First-principles data

Within r2SCAN, the orthorhombic CaMoO3(0 0 1) surface (outermost layer 2 O, subsurface O) is found to have a surface formation energy of 1.43 J/m2. Within r2SCAN, the copper(III) oxide(0001) surface in R-3c (outermost layer Cu, subsurface 3 O) is found to have a surface formation energy of 1.18 J/m2.